{"compound": "ordered In0.8Ga0.2P (11-20)", "space_group": "R3m", "system": "8.3 Å film", "method": "r²SCAN", "EA [eV]": 3.87}